First-principles data

[DFT-HSE06] PbSnSe2 [R-3m], (11-20) face, d_slab = 8.5 Å: electron affinity (EA) = 3.4 eV
[r2SCAN+rVV10] SnInSbTe4 [R3m], 2D sheet, 2L (remark: doubtful): electron affinity (EA) = 5.2 eV